Within DFT-r2SCAN, NaAg2GaF6 (P2_1/c, no. 14) is found to have a static dielectric constant κ of 8.
InB3O6 (Pca2_1, no. 29) (temperature: 300) was studied in DFT-r2SCAN, where its directionally averaged lattice thermal conductivity κ_l at room temperature for a monoisotopic composition (Peierls–Boltzmann equation, r2SCAN) equals 5.49 W/(m K), its 4ph scattering rate Γ_4ph normalised by the total rate for heat-carrying modes at room temperature (BTE with r2SCAN force constants) equals 4.1 % and its Λ_50 at room temperature (phonon BTE, r2SCAN) equals 14.4 nm.
GdZnAl (P6_3/mmc, no. 194) was studied in DFT-r2SCAN, where its highest magnetic moment on any atom equals 7.26 Bohr magnetons, its μ_0M_s equals 1.40 T, its absolute value of the spin polarization at E_F equals 2 % and its magnetic energy difference ΔE = E_other − E_FM (lowest-energy other order) equals 32 meV per magnetic atom.
Within DFT-r2SCAN, the (110) surface plane of Heusler Ni2MnIn is found to have a WF of 4.5 eV.
The (100) surface plane of gadolinium vanadate (I4_1/amd, no. 141) was studied in r2SCAN+U, where its E_surf equals 0.6 J/m².
K2Cu3Ge5O14 (P-1, no. 2) was studied in r2SCAN+U, where its magnetic moment per atom equals 0.0 Bohr magnetons per atom.
Hf2ZrN2 (R-3m, no. 166) was studied in the bands' velocities (r2SCAN, with PBEsol's spin-orbit correction), where its Drude plasma energy at the r2SCAN level, with any correction for the spin-orbit interaction equals 3.30 eV.
ZnCrTi(PO4)3 (R3c) was studied in Boltzmann equation in r2SCAN+U (remark: without scattering by spins), where its r2SCAN+U Boltzmann-transport phonon thermal conductivity anisotropy factor (highest/lowest direction) at room temperature equals 1.13, its r2SCAN+U BTE phonon thermal conductivity κ_ph in the direction of poorest heat conduction at room temperature equals 1.97 W/(m K) and its average lattice thermal conductivity at room temperature (r2SCAN+U) equals 2.14 W/(m K).
MgIn2GeN4 (Pmn2_1, no. 31) (temperature: 300, mass of: N, mass: 70.0) was studied in Boltzmann equation in r2SCAN+rVV10, with N's mass set to 70, where its relative coherence contribution to the lattice thermal conductivity at room temperature (BTE, r2SCAN, one element's mass changed) equals 0.43 %, its r2SCAN BTE 4ph share of heat-carrying phonon scattering at room temperature with mass substitution on one element equals 4.1 %, its phonon mean free path at 50% cumulative lattice thermal conductivity at room temperature (BTE, r2SCAN, one element's mass changed) equals 194.0 nm, its κ_L along a at room temperature (BTE, r2SCAN, one element's mass modified) equals 30.72 W/(m K), its r2SCAN lattice thermal conductivity κ_lat in the b direction at room temperature from the Boltzmann transport equation with one element's mass altered equals 27.10 W/(m K) and its c-axis lattice thermal conductivity at room temperature from the Boltzmann transport equation in r2SCAN with the atomic mass of one element altered equals 31.00 W/(m K).
The (102) surface plane of Cd2SnSiP4 (I-4, no. 82) was studied in DFT-r2SCAN, where its E_surf equals 0.8 J/m².
Within r2SCAN+rVV10, Ga5As3Se3 (Cm, no. 8) is found to have a shear modulus μ of 35 GPa and a Young's modulus of 86 GPa.
Within r2SCAN+rVV10, from the Fermi surface, Ba2RhAu (Amm2, no. 38) is found to have an average plasma frequency of 1.70 eV.